Compound; Space group; Case; Method; Remark; Result
Pt2RhCo4Ni; P4/mmm; -; vdW-DF-C09; -; "average DOS within approximately ±0.2 eV of the Fermi level 1.256 states/eV per atom; spin polarization around the Fermi energy -45.41 %; largest local spin magnetic moment μ_spin 1.715 Bohr magnetons"
AlRu9; P-6m2; (11-20) biaxial strain, ε_∥ = -1.5%, ε_⊥ = 0; MS1; -; average DOS within approximately ±0.2 eV of the Fermi level 0.712 states/eV per atom
L12 PdCu3; Pm-3m; -; DFT-PBEsol; -; "average DOS within approximately ±0.2 eV of the Fermi level 0.385 states/eV per atom; average Fermi velocity 6.893 10⁵ m/s"
Fe5In; Cmmm; -; DFT-r2SCAN; doubtful: the average over energy may be far from the value at the Fermi level itself, and can even change the other way; average DOS within approximately ±0.2 eV of the Fermi level 0.533 states/eV per atom
Pd3Ti; Pmmn; (001)-plane biaxial strain: -1.5%; DFT-PBEsol; doubtful: the average over energy may be far from the value at the Fermi level itself, and can even change the other way; average DOS within approximately ±0.2 eV of the Fermi level 0.454 states/eV per atom
AlCoMnPt; F-43m; (110)-plane biaxial strain: -1%; TPSS; -; "average DOS within approximately ±0.2 eV of the Fermi level 0.204 states/eV per atom; average Fermi velocity 7.801 10⁵ m/s; spin polarization around the Fermi energy 95.33 %; largest local spin magnetic moment μ_spin 3.434 Bohr magnetons"
Ca2GaN2Tl; P4mm; -; SG4; doubtful: the k-mesh, or the interpolation on it, may be too coarse; average DOS within approximately ±0.2 eV of the Fermi level 0.133 states/eV per atom
FeBSi; C2/m; -; BEEF-vdW; -; "average DOS within approximately ±0.2 eV of the Fermi level 0.290 states/eV per atom; spin polarization around the Fermi energy -55.15 %; largest local spin magnetic moment μ_spin 0.623 Bohr magnetons"